DFT results

1. ordered Ba0.25Sr0.5Ca0.25O [Cmmm]: GGA-PBEsol electron effective mass 0.53 m₀
2. Cu2CdSiS4 [I-42m]: r²SCAN electron effective mass 0.21 m₀
3. GaAl4N2P3 [I-4m2]: HISS+SOC electron effective mass 0.22 m₀
4. Na4SiCN4 [C2/m]: r²SCAN electron effective mass 0.57 m₀
5. ZnPb3O4 [Pmm2]: LDA electron effective mass 0.78 m₀
6. ordered Ba0.5Sr0.5Al2O4 [P-31m]: r²SCAN electron effective mass 0.41 m₀
7. ordered MgS0.2Te0.8 [I-4m2]: PBEsol+D3(BJ) electron effective mass 0.20 m₀
8. ordered MgGeP1.5Sb0.5 [C2]: r²SCAN electron effective mass 0.24 m₀